First-principles data

According to hybrid DFT (HSE06), Co₂MoTa₂V (C2/m) has a compression modulus of 252 GPa.
At the DFT-PBEsol level, In7Sn2 (P-31m) shows a compression modulus of 48 GPa.
According to PET-OMat-S (machine-learned potential), Ba₂FeO₃ (Immm) has a compression modulus of 74 GPa.
According to MACE-MPA-0 (machine-learned potential), MgPt₆Si (P4/mmm) has a compression modulus of 209 GPa.
According to DFT-PBEsol, Al₂AsPSe₆Te₂ (P1) has a compression modulus of 23 GPa.
According to DFT-PBEsol, MoTaW₄ (Cmm2) has a compression modulus of 296 GPa.
At the DFT-PBEsol level, Cd₃MgS₂Se₂ (Cmm2) shows a compression modulus of 55 GPa.
According to PET-MAD-S 1.6 (machine-learned potential), Al₂Cu₂NbPd₂Ti (P4̄m2) has a compression modulus of 157 GPa.
At the PET-OMAD-S (machine-learned potential) level, Ga3Al5 (Cmmm) shows a compression modulus of 70 GPa.
According to DFT (r2SCAN), Pd₃Pt (Cmmm) has a compression modulus of 209 GPa.
According to DFT-PBEsol, CdCl₆SbTl (P312) has a compression modulus of 17 GPa.
According to DFT-PBEsol, Ag₆BiSb (Pmm2) has a compression modulus of 92 GPa.
According to DFT-PBEsol, Mo₂NbRu₉ (P3̄m1) has a compression modulus of 315 GPa.
At the PET-MAD-S 1.6+D3(BJ) (machine-learned potential) level, GaGeK (P6₃/mmc) shows a compression modulus of 34 GPa.
According to hybrid DFT (HSE06), NbRhIr2 (P4/mmm) has a compression modulus of 334 GPa.
At the DFT-PBEsol level, AlPSZn (R3m) shows a compression modulus of 81 GPa.
According to DFT (r2SCAN), chalcopyrite MgSb₂Si has a compression modulus of 49 GPa.
At the DFT-PBEsol level, ScIn3O6 (R3) shows a compression modulus of 171 GPa.
According to DFT-PBEsol, Ag₂Au₇Cu (C2) has a compression modulus of 162 GPa.
At the DFT-PBEsol level, AgSe₂Zr (P3̄m1) shows a compression modulus of 88 GPa.
Experimentally, PbZrO3 (orthorhombic perovskite, Pbam) has a bulk modulus of 154 GPa. At the PET-OMAD-S (machine-learned potential) level, PbZrO3 (R3c) shows a compression modulus of 111 GPa.
At the DFT-PBEsol level, Cl₆CsPb₂Tl (R3) shows a compression modulus of 21 GPa.
At the PET-OMAD-S (machine-learned potential) level, CdMgO₄Zn₂ (Amm2) shows a compression modulus of 113 GPa.
At the SevenNet-l3i5 (machine-learned potential) level, ScIrCo4 (F-43m) shows a compression modulus of 166 GPa.
According to DFT-PBEsol, Sc2In2GaN5 (R-3m) has a compression modulus of 200 GPa.
According to PET-OMAD-S (machine-learned potential), Ba₂GeO₆Zr (Fm3̄m) has a compression modulus of 162 GPa.
According to MACE-MPA-0 (machine-learned potential), GeSe₃Sn₂ (P3m1) (remark: doubtful) has a compression modulus of 51 GPa.
At the SevenNet-l3i5 (machine-learned potential) level, Ga₂S₂Se₂Sr (Cccm) shows a compression modulus of 31 GPa.
According to hybrid DFT (HSE06), Co₂FeZn (P4/mmm) (remark: doubtful: it relaxed to a cell whose proportions differ from the given one's by over 8%) has a compression modulus of 128 GPa.
At the SevenNet-0 (machine-learned potential) level, Cu₃Nb₂ (Immm) shows a compression modulus of 151 GPa.
According to DFT-PBEsol, Hg₂Mg₃Se₆Zn (P3m1) has a compression modulus of 51 GPa.
According to PET-MAD-S 1.6 (machine-learned potential), AuNSr₂ (R3m) has a compression modulus of 52 GPa.